Computed values

Task: estimate the rev-vdW-DF2 result for a bilayer of WSSe (S-W-Se from the bottom) on WSSe (Se-W-S from the bottom) sliding from AbA BcB to AbA CaC stacking (at +2% biaxial strain, sites lettered from the bottom, anions in capitals) (remark: the same calculation in r2SCAN+rVV10 missed its lab check; sensitive to the choice of valence shells).
Answer: width of a shear domain wall (Frenkel-Kontorova model) 3.75 nm